Simulation summary

MoNbN2 [P-3m1] by DFT (LDA) → DOS within ~0.2 eV of E_F 0.385 states/eV per atom